r2SCAN+U predicts that tetragonal Sr2MnTiO6 in P4/mmm, No. 123 has a mean on-site force constant Φii of Sr of 112 N/m, a mean on-site force constant Φii of Mn of 383 N/m, a mean on-site force constant Φii of Ti of 322 N/m and a mean on-site force constant Φii of O of 182 N/m.